Calculated properties

polar Pca2_1 Hf₀.₅Zr₀.₅O₂(001) slab between the (110) faces of two molybdenum electrodes shorted together, 8 cation planes thick, ordered alloy, bcc Mo strained to fit the film, abrupt single-domain model, polarization counted from cubic fluorite, with 1/2 O removed for each outermost cation at its top interface, polarized away from the top interface; PBEsol on r²SCAN+rVV10 geometries (remark: not checked against measurements; includes any change in the interface's reconstruction); uncorrected energy cost of removing oxygen from the stoichiometric interface, with O₂ at 0 K as reference 4.21 eV per O removed
atomic fluorine incorporated interstitially just below the (110)-oriented W surface, weakest-bound F at 5.3 atoms/nm² (3/cell), most stable site at 2.15–4.3 Å depth, others still adsorbed; RPBE on rescaled rev-vdW-DF2 geometries (remark: the same calculation in rev-vdW-DF2 missed its lab check on pure metals); energy with respect to surface-adsorbed F 6.47 eV
stepped (0001̄) surface of 4H-SiC (bilayer step height), all other surface sites capped by H, reaction SiCl3CH3(g) → SiCl2CH3* + Cl* (dissociative adsorption; SiCl2CH3 goes to the C atom and Cl to the Si atom) at an atom of a step's edge and a top atom bonded to it (bare Si and bare C), 2.62 nm² surface cell; HSE06-D3(BJ)//r²SCAN+rVV10 (remark: not checked against measurements); adsorption energy before reaction (negative if bound) -0.71 eV; reaction energy ΔE, separated reactants → product -3.58 eV
gaseous GeHBr⁻, doublet, anion of: bromogermylene; ωB97X-D3(BJ); Ge-H internuclear distance 1.610 Å; Ge-Br internuclear distance 2.505 Å; θ_Br-Ge-H 92 °
adsorbate-free Ru (0001) facet, Si atom (in C3H9Si; bonded to 3 C, and to 3 Ru of the surface) of reacted SiMe3Cl (split into C3H9Si (on Ru) and Cl (on Ru)), coverage 0.99 × 10¹⁴ cm⁻²; PBEsol ΔSCF on r²SCAN+rVV10 geometries (remark: not checked against measurements; other products may be lower); Si 2p3/2 CLS (reference: Si bonded to 3 C and Cl in gaseous SiMe3Cl, adsorbate-free surface WF added) -2.00 eV
beta-trisilicon tetranitride, nitrogen antisite on the silicon site, spin state with total moment 1 μB for defect charge -2 and 0 μB for defect charge -3; HISS (remark: this method missed its lab check); (3-/2-) thermodynamic transition level above the valence band edge 4.50 eV; (3-/2-) thermodynamic transition level below the conduction band edge 2.13 eV
gas-phase electron-impact dissociative ionization C₂H₅ + e⁻ → H⁺ + CH₃CH + 2e⁻, parent molecule: ethyl radical; PBE0-D3(BJ)//ωB97X-D3(BJ) (remark: not checked against measurements; a ground state's spin is unsure); E_th (thermochemical, 0 K) 18.12 eV
formation of Mo(SiH₃)₂Br₄ from MoBr₄ and Si₂H₆ by gas-phase oxidative addition; r²SCAN-D4 on a saddle from the learned potential OrbMol-v2 (remark: not checked against measurements; DFT didn't confirm this saddle); electronic energy of the transition state for step 2 of 2 on the singlet pathway relative to the separated reactants 95.0 kJ/mol
(0001)-oriented GaN with NH₂ (θ = 0.75) and NH₃ (θ = 0.25) on separate top Ga atoms, after F-for-NH₂ substitution at an areal density of 2.9 × 10¹⁴ cm⁻², 1.05 nm² surface cell; r²SCAN+rVV10 (remark: the polar slab has an unscreened field); total number of ruptured back bonds in the cell 0.0
Cu₂Al₃ (P3̄m1, trigonal), copper antisite on the aluminum site, Wyckoff site with 2 equivalent positions per conventional cell, oriented site-symmetry symbol 3m.; RPBE + dilute-defect thermodynamics with r²SCAN vibrations (remark: not checked against measurements); base-10 logarithm of the equilibrium number of defects per lattice site at 400 °C in the stoichiometric compound -2.0; lg c_d at thermal equilibrium, 400 °C, +0.2 at.% Al off stoichiometry, c_d per lattice site -2.0; lg c_d at thermal equilibrium, 400 °C, +0.2 at.% Cu off stoichiometry, c_d per lattice site -2.0
short-circuited Au/KNbO₃/Au heterostructure (tetragonal P4mm film, all layers (001)-oriented), 17 cation planes thick, ending in KO, fcc Au strained to fit the film, abrupt single-domain model; r²SCAN+rVV10 (remark: not checked against measurements; a band edge is near the Fermi level in r2SCAN+rVV10, so carriers may spill into the film); out-of-plane electric field in the film (negative when opposite to the polarization) -1.3 MV/cm
Ti adatom on freestanding monolayer 1T-HfS₂; hybrid DFT (HSE06) (remark: a further charge may be stable; a charge is only barely stable); maximum stable defect charge q_max 2 e; lowest thermodynamically stable charge state -1 e
cobalt monoaluminide (Pm3̄m, cubic), freestanding nanowire (growth direction [110], diameter 0.66 nm), longitudinal transport at 300 K, one 12-atom Al₆Co₆ unit per period; r²SCAN on rescaled PBEsol geometries (remark: not checked against measurements); ballistic conductance 2.35 G₀; area-normalized ballistic conductance 0.539 ×10¹⁵ S/m²; specific ballistic conductance (G/A) divided by its bulk value 1.42; conductivity relative to bulk at the same constant relaxation time 1.25; relative contribution of the majority spin channel to the total ballistic conductance 82 %
single O_Al defect 2.9 Å beneath the Al-terminated NiAl(100) surface, off-site relaxation of O; r²SCAN+rVV10 on rescaled rev-vdW-DF2 geometries (remark: the same calculation in rev-vdW-DF2 missed its lab check on pure metals; the clean slab may be magnetic; run without spin, though it may be magnetic; metastable, as a structure with a displaced host atom lies lower); E_f(O_Al) referenced to H₂O(g) − H₂(g) and solid Al 2.67 eV
heavily phosphorus-doped 3C-SiC (F-43m) with 0.926% carbon-site substitution (4.5×10²⁰ cm⁻³), neutral dopants in a periodic supercell, undoped r2SCAN lattice parameters, without SOC; TASK on r²SCAN geometries (remark: not checked against measurements); zone-folding-corrected Fermi velocity ratio v_F(doped)/v_F(undoped band) 1; unfolded-band spectral weight at k_F 95 %; P-projected weight of the band at E_F 1.4 %; host band weight on the substitution site before doping (at the Fermi surface) 0.3 %
zirconium trialuminide (Pm3̄m, cubic), Al_Zr-V_Zr pair; DFT (PBEsol) (remark: the same calculation in r2SCAN missed its lab check on diffusion in compounds); effective energy of formation of the defect at 300 °C, stoichiometric crystal 2.42 eV